{"compound": "Ni5AuInCo", "space_group": "Immm", "method": "RPA@PBEsol", "remark": "doubtful: it includes the strain energy of another functional's geometry", "energy of mixing from Ni5AuIn2 and Ni5AuCo2 in the I4/mmm structure [meV/atom]": 72.39}